At the r²SCAN level, Rb3K(O2)4 in I-42m shows an average QTAIM charge of Rb of 0.89 e, an average QTAIM charge of K of 0.89 e and an average QTAIM charge of O of -0.44 e.
According to r²SCAN, FeCo₅Ga₄ in P4/mmm has an Im ε_inter at ħω = 0.5 eV of 29, an Im ε_inter at ħω = 0.75 eV of 24, an Im ε_inter at ħω = 1 eV of 19, an Im ε_inter at ħω = 1.25 eV of 23, an Im ε_inter at ħω = 1.5 eV of 22 and an Im ε_inter at ħω = 2 eV of 21.
According to r²SCAN, BaSrZrSnO₆ in F4̄3m has an E_form of -3.03 eV/atom.
At the r²SCAN level, ScMgZr₂C in P4/mmm shows a main component Vzz of the EFG tensor at C of 0.61 ×10²¹ V/m² and an EFG asymmetry (C) of 0.00.
At the r2SCAN+rVV10 level, PbTe in P6₃/mmc shows an elastic tensor component C11 of 56.2 GPa, an elastic tensor component C12 of 34.0 GPa, an elastic tensor component C13 of 28.6 GPa, an elastic tensor component C33 of 96.0 GPa and an elastic tensor component C44 of 25.1 GPa.
At the r2SCAN+rVV10 level, Ag3SnTe2 in C2/m shows a closest Ag–Te contact distance of 2.73 angstrom and a closest Ag–Sn contact distance of 2.74 angstrom.
At the HSE level, Li₃CuH₄ in Pmn2₁ shows a calculated smallest direct gap of 3.40 eV and a calculated Eg^SOC of 3.24 eV.
According to r²SCAN, LaMn₂P₂ in I4/mmm has an elastic shear modulus of 39.9 GPa, a Young's modulus E of 102 GPa, a Poisson's ratio (μ) of 0.28, a crystallographic density Dx of 5.57 g/cm3, a bulk modulus of 77.7 GPa and an elastic anisotropy index Aᵁ of 0.36.
According to r2SCAN+U, CaMnSnO₄ in Imma has an elastic shear modulus of 35.1 GPa, a Young's modulus E of 96.6 GPa, a Poisson's ratio (μ) of 0.38, a crystallographic density Dx of 4.81 g/cm3, a bulk modulus of 128 GPa and an elastic anisotropy index Aᵁ of 2.7.
According to r2SCAN+U, AlTi2O5 in Cmcm has an energy above the ground-state hull of 37 meV/atom and a crystallographic density Dx of 3.86 g/cm3.
According to r²SCAN, CoPdSb₄ in P2/m has an elastic tensor component C11 of 138 GPa, an elastic tensor component C12 of 101 GPa, an elastic tensor component C13 of 61.9 GPa, an elastic tensor component C22 of 130 GPa, an elastic tensor component C23 of 45.5 GPa and an elastic tensor component C33 of 224 GPa.
According to r2SCAN+rVV10, Ca₂BiAs in P4/mmm has an absolute value of the nuclear quadrupole coupling constant of bismuth of 753 MHz, a highest zero-field quadrupole resonance frequency of the Bi nuclei of 125 MHz, a main component Vzz of the EFG tensor at As of -8.92 ×10²¹ V/m², an EFG asymmetry (As) of 0.00, an absolute value of the nuclear quadrupole coupling constant of arsenic of 67.1 MHz and a highest zero-field quadrupole resonance frequency of the As nuclei of 33.5 MHz.
According to r²SCAN, Mn₃Zn₇ in C2/m has a closest Mn–Zn contact distance of 2.64 angstrom and a Zn–Zn nearest-neighbor distance of 2.65 angstrom.
According to r²SCAN, La₅IrAg₂ in Pbam has a 400–700 nm absorption cross section per volume of a sphere in water in the small-particle limit of 25 μm²/μm³ and a 700–1350 nm absorption cross section per volume of a sphere in water in the small-particle limit of 5.0 μm²/μm³.
According to r²SCAN, Zr4Nb2C3S3 in C2/c has a zirconium 4d density of states at the Fermi energy per eV per zirconium atom of 0.58, a niobium 4d density of states at the Fermi energy per eV per niobium atom of 0.73, a carbon 2p density of states at the Fermi energy per eV per carbon atom of 0.066 and a sulfur 3p density of states at the Fermi energy per eV per sulfur atom of 0.087.
According to r²SCAN, Na₃AuO in Pm3̄m has an energy above the ground-state hull of 37 meV/atom, an E_coh of 2.82 eV/atom, a crystallographic density Dx of 5.00 g/cm3 and a SOC-corrected formation energy of -0.892 eV/atom.